{"compound": "OH-terminated amorphous SiO2 (4.1 OH nm⁻²)", "system": "reaction Ru(PhEt)(Et-chd) → Ru(PhEt)* + Et-chd (Ru(PhEt)(Et-chd) = (1-ethyl-1,4-cyclohexadiene)(ethylbenzene)ruthenium) at a full inhibitor layer of bis(dimethylamino)dimethylsilane (bound by SiMe2(NMe2)2 + H* → SiC4H12N* + C2H7N; 2.1 per nm²), 10 Pa gas pressure, 1.45 nm² cell", "method": "transition-state theory on r²SCAN+rVV10", "remark": "not checked against measurements; from a constrained structure, not a true saddle; one patch of a glass that a learned potential made; the slab has a lower form; the true top may be higher; with estimated vibrations", "Arrhenius activation energy at 250 °C, relative to the adsorbed state [eV]": 2.94, "log₁₀ of the Arrhenius prefactor for the surface reaction starting from the adsorbed state, in s⁻¹, at 250 °C": 13.1, "base-10 logarithm of the unimolecular rate constant from the adsorbed state in s⁻¹ at 250 °C": -15.3, "log10 of the reaction probability at 250 °C": -27.2}
{"compound": "amorphous Si3N4 with 4.3 NH2 and 4.3 NH per nm²", "system": "reaction N-H* + SiMe3Cl → N-SiMe3* + HCl (SiMe3Cl = chlorotrimethylsilane), 1.16 nm² cell, gas at 10 Pa", "method": "transition-state theory on HSE06-D3(BJ)//r²SCAN+rVV10", "remark": "r2SCAN+rVV10 missed its lab check on sticking probabilities; its edge-sharing tetrahedra may be unusually reactive; one patch of a glass that a learned potential made; the slab has a lower form", "Arrhenius activation energy at 250 °C, relative to the adsorbed state [eV]": 0.92, "base-10 logarithm of the unimolecular rate constant from the adsorbed state in s⁻¹ at 250 °C": 1.5, "log10 of the reaction probability at 250 °C": -9.2}
{"compound": "Ru (0001), bare", "system": "reaction Ru(EtCp)(NC4H4) → C11H12NRu* + H* (by C-H scission; Ru(EtCp)(NC4H4) = (ethylcyclopentadienyl)(pyrrolyl)ruthenium) at a full inhibitor layer of aniline (bound by aniline → C6H6N* + ½ H2; 1.9 per nm²), 10 Pa gas pressure, 1.57 nm² cell", "method": "transition-state theory on optB88-vdW//r²SCAN+rVV10", "remark": "not checked against measurements; a spectator ligand has slipped on or left its metal; the inhibitors move aside, over an unknown barrier; with estimated vibrations", "Arrhenius activation energy at 250 °C, relative to the adsorbed state [eV]": 0.92, "base-10 logarithm of the unimolecular rate constant from the adsorbed state in s⁻¹ at 250 °C": 4.2, "log10 of the reaction probability at 250 °C": 0.0}
{"compound": "W native oxide, modeled as a-WO3 with 4.1 OH/nm²", "system": "reaction O-H* + Ru(tmm)(CO)3 → O-Ru(CO)3(tmm·H)* (Ru(tmm)(CO)3 = tricarbonyl(trimethylenemethane)ruthenium) at a full inhibitor layer of (dimethylamino)trimethylsilane (bound by SiMe3(NMe2) + H* → SiC3H9* + C2H7N; 2.7 per nm²), 10 Pa gas pressure, 1.46 nm² cell", "method": "transition-state theory on ωB97M-V//r²SCAN+rVV10", "remark": "not checked against measurements; a higher saddle may lie on the way; one patch of a glass that a learned potential made; with estimated vibrations", "Arrhenius activation energy at 250 °C, relative to the adsorbed state [eV]": 2.68, "base-10 logarithm of the unimolecular rate constant from the adsorbed state in s⁻¹ at 250 °C": -12.9, "log10 of the rate constant of the reverse reaction in s⁻¹ at 250 °C": 11.7, "log10(r_fwd / s⁻¹) per site at 250 °C, reverse reaction neglected": -22.4}
{"compound": "OH-terminated amorphous HfO2 (6.7 OH nm⁻²)", "system": "reaction O-H* + HfCl4 → O-HfCl3* + HCl at a full inhibitor layer of 3-hexyne (bound by hexyne + H* → C6H11*; 2.5 per nm²), 10 Pa gas pressure, 1.19 nm² cell", "method": "transition-state theory on optB88-vdW//r²SCAN+rVV10", "remark": "not checked against measurements; includes a rearrangement of the surface; one patch of a glass that a learned potential made; with estimated vibrations", "Arrhenius activation energy at 250 °C, relative to the adsorbed state [eV]": 1.08, "base-10 logarithm of the unimolecular rate constant from the adsorbed state in s⁻¹ at 250 °C": 2.7, "log10 of the rate constant of the reverse reaction in s⁻¹ at 250 °C": 10.4, "log10 of the reaction probability at 250 °C": -1.6}
{"compound": "clean TiN(100)", "system": "reaction RuO4 → RuO3* + O* at a full inhibitor layer of butanethiol (bound by BuSH → C4H9S* + ½ H2; 5.6 per nm²), less one molecule per cell,, 10 Pa gas pressure, 1.78 nm² cell", "method": "transition-state theory on rev-vdW-DF2//r²SCAN+rVV10", "remark": "not checked against measurements; from a constrained structure, not a true saddle; its electronic state is in doubt; the adsorbed precursor is ionized, so this holds only at about one per cell; the inhibitors move aside, over an unknown barrier; the reference layer relaxed to a lower form; the top may be a constrained point on the way into the layer; with estimated vibrations", "Arrhenius activation energy at 250 °C, relative to the adsorbed state [eV]": 0.59, "base-10 logarithm of the unimolecular rate constant from the adsorbed state in s⁻¹ at 250 °C": 6.4}
{"compound": "hydroxylated monoclinic ZrO2(-111), with 4.5 bridging OH per nm²", "system": "reaction O-H* + MoO2Cl2 → O-MoO2Cl* + HCl at a full inhibitor layer of trimethoxy(propyl)silane (bound by Si(nPr)(OMe)3 + H* → SiC5H13O2* + CH4O; 2.3 per nm²), less one molecule per cell,, 1.33 nm² cell, gas at 10 Pa", "method": "transition-state theory on optB88-vdW//r²SCAN+rVV10", "remark": "not checked against measurements; an unconfirmed saddle; with estimated vibrations", "Arrhenius activation energy at 400 °C, relative to the adsorbed state [eV]": 0.50, "base-10 logarithm of the unimolecular rate constant from the adsorbed state in s⁻¹ at 400 °C": 9.5, "log10 of the rate constant of the reverse reaction in s⁻¹ at 400 °C": 8.4, "log10 of the reaction probability at 400 °C": 0.0}
{"compound": "Mo (110), bare", "system": "reaction Mo(CO)6 → Mo(CO)5* + CO* at a full inhibitor layer of hexafluoroacetylacetone (enol) (bound by Hhfac → C5HO2F6* + ½ H2; 2.6 per nm²), 10 Pa gas pressure, 1.54 nm² cell", "method": "transition-state theory on rev-vdW-DF2//r²SCAN+rVV10", "remark": "not checked against measurements; from a constrained structure, not a true saddle; the inhibitors move aside, over an unknown barrier; the top may be a constrained point on the way into the layer; with estimated vibrations", "Arrhenius activation energy at 250 °C, relative to the adsorbed state [eV]": 3.94, "base-10 logarithm of the unimolecular rate constant from the adsorbed state in s⁻¹ at 250 °C": -27.2, "log10 of the rate constant of the reverse reaction in s⁻¹ at 250 °C": -7.0, "log10 of the reaction probability at 250 °C": -41.7}